When V8Au2AlSiB4 [Imm2] is calculated with r²SCAN, the crystallographic density Dx is 7.524 g/cm3, the nearest-neighbor distance averaged over all atoms is 2.225 Å, the cell length a is 2.965 Å, the lattice parameter b is 26.14 Å, the c-axis lattice parameter is 5.126 Å and the mean bond length at the Al site for 12-fold coordination is 2.803 Å.

When a Ti-on-Cr substitution in VCr₃MgS₈ [R3m] (1/6 substitution) is calculated with TM (remark: doubtful: it includes the strain energy of another functional's geometry), the substitutional energy is -1.96 eV.